First-principles data

SrPb3Cu2O4F4 [Amm2] / r2SCAN / mean Pb–neighbor distance (8 nearest neighbors) 2.597 Å